Computed values

Crystal & Symmetry & Case & observed & Theory & Result \\
\hline
Mg6 O3 S1 Se2 & P1 & - & - & GGA-PBEsol & mean electron effective mass 0.22 m_e \\
cubic SnO$_2$ & Pa-3 & +0.5% axial strain in the [111] direction & - & rigid-ion Morse (force field) & lowest optical phonon at the zone centre (negative if imaginary) 128.6 cm⁻¹ \\
As2 Ca2 K1 Rb1 & P4mm & - & - & PET-OMat-S (machine-learned potential) & lowest optical phonon at the zone centre (negative if imaginary) 44.70 cm⁻¹; mean lattice thermal conductivity at 300 K 0.844 W/(m K); lattice thermal conductivity across the c axis at 300 K 1.053 W/(m K); lattice thermal conductivity along the c axis at 300 K 0.425 W/(m K); mean lattice thermal conductivity at 300 K with a single isotope of each element 0.852 W/(m K) \\
B20 NiSi & P2$_1$3 & +2.4% uniaxial deformation along [001], cell otherwise fixed & unstrained NiSi (Pnma): band gap 0 eV (metallic, no gap) & HSE & computed band gap 0.00 eV \\